Compound  Symmetry  Method  Result
Y2GaAlC  P4/mmm  PET-OMat-S (machine-learned potential)  bulk modulus 88 GPa
trigonal ordered In0.75Al0.25Sb  P3m1  r2SCAN  lowest optical phonon at the zone centre (negative if imaginary) 29.87 cm⁻¹; mean lattice thermal conductivity at 300 K 11.36 W/(m K); lattice thermal conductivity across the c axis at 300 K 12.77 W/(m K); mean lattice thermal conductivity at 300 K with a single isotope of each element 11.44 W/(m K)